Relaxed structures from a DFT study of a single Al adatom on Al(111) with Ir in a quarter of its top layer

They can include metastable forms and reference structures, such as a clean host or a free molecule. Learned potentials proposed many of the starting structures, and made any amorphous part.

A clean slab (Al60Ir4), relaxed in r2SCAN+rVV10 with the first 32 atoms held:
64
Lattice="11.284 0 0 5.642 9.7722 0 0 0 22.4" pbc="T T F"
Al 1.411 0.814 2
Al 4.232 0.814 2
Al 7.053 0.814 2
Al 9.874 0.814 2
Al 2.821 3.257 2
Al 5.642 3.257 2
Al 8.463 3.257 2
Al 11.284 3.257 2
Al 4.232 5.701 2
Al 7.053 5.701 2
Al 9.874 5.701 2
Al 12.695 5.701 2
Al 5.642 8.144 2
Al 8.463 8.144 2
Al 11.284 8.144 2
Al 14.105 8.144 2
Al 2.821 1.629 4.303
Al 5.642 1.629 4.303
Al 8.463 1.629 4.303
Al 11.284 1.629 4.303
Al 4.232 4.072 4.303
Al 7.053 4.072 4.303
Al 9.874 4.072 4.303
Al 12.695 4.072 4.303
Al 5.642 6.515 4.303
Al 8.463 6.515 4.303
Al 11.284 6.515 4.303
Al 14.105 6.515 4.303
Al 7.053 8.958 4.303
Al 9.874 8.958 4.303
Al 12.695 8.958 4.303
Al 15.515 8.958 4.303
Al 4.231 2.443 6.479
Al 9.873 2.443 6.479
Al 7.053 7.329 6.479
Al 12.695 7.329 6.479
Al 7.053 2.451 6.575
Al 12.695 2.451 6.575
Al 5.649 4.882 6.575
Al 8.456 4.882 6.575
Al 11.291 4.882 6.575
Al 14.098 4.882 6.575
Al 9.874 7.337 6.575
Al 15.516 7.337 6.575
Al 8.47 9.768 6.575
Al 11.277 9.768 6.575
Al 14.112 9.768 6.575
Al 16.919 9.768 6.575
Ir 1.411 0.814 8.51
Ir 7.053 0.814 8.51
Ir 4.232 5.701 8.51
Ir 9.874 5.701 8.51
Al 4.232 0.836 8.814
Al 9.873 0.836 8.814
Al 2.839 3.247 8.814
Al 5.624 3.247 8.814
Al 8.481 3.247 8.814
Al 11.266 3.247 8.814
Al 7.053 5.722 8.814
Al 12.695 5.722 8.814
Al 5.66 8.133 8.814
Al 8.445 8.133 8.814
Al 11.302 8.133 8.814
Al 14.087 8.133 8.814

A clean slab (Al60Ir4), relaxed in PBEsol with the first 32 atoms held:
64
Lattice="11.3542 0 0 5.6771 9.833 0 0 0 22.5393" pbc="T T F"
Al 1.419 0.819 2.012
Al 4.258 0.819 2.012
Al 7.096 0.819 2.012
Al 9.935 0.819 2.012
Al 2.839 3.278 2.012
Al 5.677 3.278 2.012
Al 8.516 3.278 2.012
Al 11.354 3.278 2.012
Al 4.258 5.736 2.012
Al 7.096 5.736 2.012
Al 9.935 5.736 2.012
Al 12.774 5.736 2.012
Al 5.677 8.194 2.012
Al 8.516 8.194 2.012
Al 11.354 8.194 2.012
Al 14.193 8.194 2.012
Al 2.838 1.639 4.33
Al 5.677 1.639 4.33
Al 8.516 1.639 4.33
Al 11.354 1.639 4.33
Al 4.258 4.097 4.33
Al 7.096 4.097 4.33
Al 9.935 4.097 4.33
Al 12.774 4.097 4.33
Al 5.677 6.555 4.33
Al 8.516 6.555 4.33
Al 11.354 6.555 4.33
Al 14.193 6.555 4.33
Al 7.096 9.014 4.33
Al 9.935 9.014 4.33
Al 12.774 9.014 4.33
Al 15.612 9.014 4.33
Al 4.258 2.458 6.507
Al 9.935 2.458 6.507
Al 7.096 7.375 6.507
Al 12.774 7.375 6.507
Al 7.096 2.466 6.605
Al 12.774 2.466 6.605
Al 5.684 4.913 6.605
Al 8.509 4.913 6.605
Al 11.361 4.913 6.605
Al 14.186 4.913 6.605
Al 9.935 7.383 6.605
Al 15.612 7.383 6.605
Al 8.523 9.829 6.605
Al 11.347 9.829 6.605
Al 14.2 9.829 6.605
Al 17.024 9.829 6.605
Ir 1.419 0.819 8.528
Ir 7.096 0.819 8.528
Ir 4.258 5.736 8.528
Ir 9.935 5.736 8.528
Al 4.258 0.843 8.848
Al 9.935 0.843 8.848
Al 2.859 3.266 8.848
Al 5.657 3.266 8.848
Al 8.536 3.266 8.848
Al 11.334 3.266 8.848
Al 7.096 5.76 8.848
Al 12.774 5.76 8.848
Al 5.698 8.182 8.848
Al 8.495 8.182 8.848
Al 11.375 8.182 8.848
Al 14.172 8.182 8.848

A clean slab (Al60Ir4), relaxed in RPBE with the first 32 atoms held:
64
Lattice="11.4993 0 0 5.7497 9.9587 0 0 0 22.8274" pbc="T T F"
Al 1.437 0.83 2.038
Al 4.312 0.83 2.038
Al 7.187 0.83 2.038
Al 10.062 0.83 2.038
Al 2.875 3.32 2.038
Al 5.75 3.32 2.038
Al 8.625 3.32 2.038
Al 11.499 3.32 2.038
Al 4.312 5.809 2.038
Al 7.187 5.809 2.038
Al 10.062 5.809 2.038
Al 12.937 5.809 2.038
Al 5.75 8.299 2.038
Al 8.624 8.299 2.038
Al 11.499 8.299 2.038
Al 14.374 8.299 2.038
Al 2.875 1.66 4.385
Al 5.75 1.66 4.385
Al 8.625 1.66 4.385
Al 11.499 1.66 4.385
Al 4.312 4.149 4.385
Al 7.187 4.149 4.385
Al 10.062 4.149 4.385
Al 12.937 4.149 4.385
Al 5.75 6.639 4.385
Al 8.624 6.639 4.385
Al 11.499 6.639 4.385
Al 14.374 6.639 4.385
Al 7.187 9.129 4.385
Al 10.062 9.129 4.385
Al 12.937 9.129 4.385
Al 15.812 9.129 4.385
Al 4.312 2.49 6.584
Al 10.062 2.49 6.584
Al 7.187 7.469 6.584
Al 12.937 7.469 6.584
Al 7.187 2.498 6.684
Al 12.937 2.498 6.684
Al 5.757 4.975 6.684
Al 8.617 4.975 6.684
Al 11.506 4.975 6.684
Al 14.367 4.975 6.684
Al 10.062 7.477 6.684
Al 15.812 7.477 6.684
Al 8.632 9.955 6.684
Al 11.492 9.955 6.684
Al 14.381 9.955 6.684
Al 17.242 9.955 6.684
Ir 1.437 0.83 8.633
Ir 7.187 0.83 8.633
Ir 4.312 5.809 8.633
Ir 10.062 5.809 8.633
Al 4.312 0.855 8.953
Al 10.062 0.855 8.953
Al 2.897 3.307 8.953
Al 5.728 3.307 8.953
Al 8.646 3.307 8.953
Al 11.477 3.307 8.953
Al 7.187 5.834 8.953
Al 12.937 5.834 8.953
Al 5.771 8.286 8.953
Al 8.603 8.286 8.953
Al 11.521 8.286 8.953
Al 14.352 8.286 8.953
